DFT results

formula; case; functional; remark; result
otherwise H-covered Si(001)-2×1; band of the bend of OH bonded to Ge (one mode per cell) at the reacting site after the step H2O(g) → OH* + H* (at the two atoms of one dimer (bare Ge and bare Ge)), 2.4 nm² cell; rev-vdW-DF2; the product may have lower forms; harmonic frequency 887 cm⁻¹
alpha-quartz O2Si; substitutional phosphorus on the silicon site neighboring a silicon vacancy, charge -3, C1 symmetry, local vibrational mode: the 2nd highest of 2 found about its light atoms, mainly a stretch of O-P, in a phonon gap; RPBE at r²SCAN's lattice; "its lab check passed, but had no case like this; further local modes may be missing"; harmonic vibrational frequency 916 cm⁻¹